Task: estimate the r2SCAN+rVV10 result for the reaction O-H* + Ru(cymene)(chd) → O-Ru(cymene)(chd·H)* (Ru(cymene)(chd) = (1,3-cyclohexadiene)(p-cymene)ruthenium) at a full inhibitor layer of bis(dimethylamino)dimethylsilane (bound by SiMe2(NMe2)2 + H* → SiC4H12N* + C2H7N; 2.1 per nm²), less one molecule per cell, on a-SiO$_{2}$ (4.1 OH/nm²) (1.45 nm² of surface per supercell) (remark: one patch of a glass that a learned potential made; the reference layer relaxed to a lower form; the slab has a lower form).
Answer: Bader charge of the reacting O atom at the transition state -1.55 e, Bader charge of the reacting H atom at the transition state 0.33 e, Bader charge of the reacting Ru atom at the transition state 0.74 e and Bader charge of the reacting C atom at the transition state -0.19 e

Q: What does r2SCAN+rVV10 give for the reaction O-H* + ZrCp(NMe2)3 → O-Zr(C5H5)(NMe2)2* + HNMe2 (first ligand exchange) on hydroxylated α-Al$_{2}$O$_{3}$ substrate, (0001) face, bridging OH site density 15.3 nm⁻² (slab model with a 1.37 nm² lateral cell)?
A: The Bader charge of the reacting O atom at the transition state is -1.47 e, the Bader charge of the reacting H atom at the transition state is 0.54 e, the Bader charge of the reacting Zr atom at the transition state is 2.36 e and the Bader charge of the reacting N atom at the transition state is -1.23 e.

Task: estimate the r2SCAN+rVV10 result for the reaction HfCl4 → HfCl3* + Cl* at a full inhibitor layer of butylamine (bound by BuNH2 + OH* → C4H10N* + H2O; 4.2 per nm²), less one molecule per cell, on a-HfO$_{2}$ (6.7 OH/nm²) (1.19 nm² of surface per supercell) (remark: an unconfirmed saddle; one patch of a glass that a learned potential made).
Answer: Bader charge of the reacting O atom at the transition state -1.32 e and Bader charge of the reacting Cl atom at the transition state -0.72 e

Q: What does r2SCAN+rVV10 give for the reaction Ru(tmm)(CO)3 → Ru(tmm)(CO)2* + CO (Ru(tmm)(CO)3 = tricarbonyl(trimethylenemethane)ruthenium) at a full inhibitor layer of aniline (bound by aniline + OH* → C6H6N* + H2O; 2.3 per nm²) on hydroxylated m-ZrO$_{2}$(-111) with 4.5 bridging OH/nm² (1.33 nm² of surface per supercell)?
A: The Bader charge of the reacting O atom at the transition state is -1.34 e, the Bader charge of the reacting Ru atom at the transition state is 0.85 e and the Bader charge of the reacting C atom at the transition state is 0.97 e.

Task: estimate the r2SCAN+rVV10 result for the reaction O-H* + HfCpCl3 → O-Hf(C5H5)Cl2* + HCl (HfCpCl3 = trichloro(cyclopentadienyl)hafnium) on β-Si$_{3}$N$_{4}$(0001) with 6.0 OH/nm² and 6.0 NH/nm² (1.50 nm² of surface per supercell) (remark: the slab has a lower form).
Answer: Bader charge of the reacting O atom at the transition state -1.48 e, Bader charge of the reacting H atom at the transition state 0.46 e, Bader charge of the reacting Hf atom at the transition state 2.40 e and Bader charge of the reacting Cl atom at the transition state -0.51 e

Task: estimate the r2SCAN+rVV10 result for the reaction [C5H6O2]H* + Hf(MeCp)2Me(OMe) → [C5H6O2]Hf(MeCp)2(OMe)* + CH4 (Hf(MeCp)2Me(OMe) = methoxo(methyl)bis(methylcyclopentadienyl)hafnium) at a full inhibitor layer of acetylacetone (enol) (bound by Hacac → C5H7O2* + ½ H2; 2.5 per nm²) on Ru(0001) (clean surface) (1.57 nm² of surface per supercell).
Answer: Bader charge of the reacting O atom at the transition state -1.24 e, Bader charge of the reacting H atom at the transition state 0.49 e, Bader charge of the reacting Hf atom at the transition state 2.30 e and Bader charge of the reacting C atom at the transition state -0.56 e

Task: estimate the r2SCAN+rVV10 result for the reaction O-H* + MoO2Cl2 → O-MoO2Cl* + HCl at a full inhibitor layer of (dimethylamino)trimethylsilane (bound by SiMe3(NMe2) + H* → SiC3H9* + C2H7N; 2.5 per nm²) on amorphous Si$_{2}$N$_{2}$O substrate exposing 1.7 NH$_{2}$, 3.4 OH and 3.4 NH sites per square nanometer (1.18 nm² of surface per supercell) (remark: one patch of a glass that a learned potential made; the slab has a lower form).
Answer: Bader charge of the reacting O atom at the transition state -1.40 e, Bader charge of the reacting H atom at the transition state 0.49 e, Bader charge of the reacting Mo atom at the transition state 2.56 e and Bader charge of the reacting Cl atom at the transition state -0.54 e

Q: What does r2SCAN+rVV10 give for the reaction O-H* + HfCl4 → O-HfCl3* + HCl at a full inhibitor layer of acetic acid (bound by AcOH + OH* → C2H3O2* + H2O; 4.1 per nm²), less one molecule per cell, on amorphous TiO2 with 4.1 OH per nm² (1.46 nm² cell) (remark: one patch of a glass that a learned potential made)?
A: The Bader charge of the reacting O atom at the transition state is -1.22 e, the Bader charge of the reacting H atom at the transition state is 0.50 e, the Bader charge of the reacting Hf atom at the transition state is 2.47 e and the Bader charge of the reacting Cl atom at the transition state is -0.58 e.

Q: What does r2SCAN+rVV10 give for the reaction O-H* + MoCl5 → O-MoCl4* + HCl on Cu$_{2}$O(100) slab with 5.6 bridge-bonded OH per nm² (native Cu oxide model) (1.43 nm² of surface per supercell)?
A: The Bader charge of the reacting O atom at the transition state is -1.14 e, the Bader charge of the reacting H atom at the transition state is 0.42 e, the Bader charge of the reacting Mo atom at the transition state is 1.95 e and the Bader charge of the reacting Cl atom at the transition state is -0.44 e.

Q: What does r2SCAN+rVV10 give for the reaction Ru(chd)(CO)3 → Ru(chd)(CO)2* + CO (Ru(chd)(CO)3 = tricarbonyl(1,3-cyclohexadiene)ruthenium) on TiN(111) capped by 1 ML O in the next-layer N positions, with one in three O bearing H (0.93 nm² of surface per supercell)?
A: The Bader charge of the reacting O atom at the transition state is -1.23 e, the Bader charge of the reacting Ru atom at the transition state is 0.70 e and the Bader charge of the reacting C atom at the transition state is 1.19 e.